Computed values

monoclinic ZrO2 [P21/c], Hf on Zr's site next to Nb on Zr's site, charge -1, spin 1, about C1 symmetry, nucleus: Zr with 7 O at 2.07 to 2.26 Å, 3.43 Å from the atom with the most spin
functional: r2SCAN on HSE06 geometries
remark: hardly checked against measurements for such a metal; the isotropic part is numerically unsure by about 3 MHz; the isotropic part lacks core polarization; in a test radical the isotropic part was over 25% off the all-electron value
isotropic ⁹¹Zr hyperfine coupling a: -2.85 MHz

ordered Hf0.5Zr0.5O2 [Pc, #7], complex formed by La substituting for Zr and interstitial H (La_Zr–H_i), polar orthorhombic phase, Hf and Zr in alternate (001) planes, charge +1, spin 1/2, about C1 symmetry, nucleus: Zr with 7 O at 2.02 to 2.27 Å, 2.12 Å from the atom with the most spin
functional: r2SCAN on HSE06 geometries
remark: a lower, rearranged state exists; the isotropic part is numerically unsure by about 3 MHz; the isotropic part lacks core polarization; in a test radical the isotropic part was over 25% off the all-electron value
isotropic ⁹¹Zr hyperfine coupling a: 12.8 MHz